## ZrSiSe/HfSe2 monolayer
r²SCAN+rVV10 results
unrelaxed work of separation W_sep: 0.262 J/m²
vertical separation dz at the interface: 3.362 Å
WF of the contact: 4.968 eV
change in vacuum level upon adsorption of the 2D material: 0.107 eV

## substitutional B at the SiO2/Si(110) interface, Si site, abrupt interface model, 0.8×10¹⁴ per cm²
r2SCAN meta-GGA results
remark: a nearly equal site gives another shift; includes band bending; an idealized interface; this method failed its lab check
dopant-induced potential step at the SiO2/Si interface (positive when SiO2 bands rise relative to Si): 0.25 eV

## HfN(100)/TiS3 monolayer
r²SCAN+rVV10 with HSE06 band edges results
remark: the sheet didn't stay whole; this method failed a lab check: a barrier's change between two contacts, against spectra
electron barrier height: 0.098 eV
hole barrier height: 1.018 eV

## Hf2Ga3 on diamond(001)
r²SCAN with HSE06 band edges results
remark: this method failed its lab check
electron barrier height: 3.91 eV
hole barrier height: 1.38 eV